Calculated properties

- InGaZnO$_4$ quenched into the amorphous state at 270 K ps⁻¹, Ga atom (bonded to 5 O at 1.89 to 2.13 Å), defect-free, quenched sample 5: DFT (r2SCAN) (remark: such values missed their lab check; a learned potential made the glass) nuclear quadrupole coupling constant C_Q of ⁷¹Ga -22.2 MHz, asymmetry parameter η of the electric field gradient tensor 0.54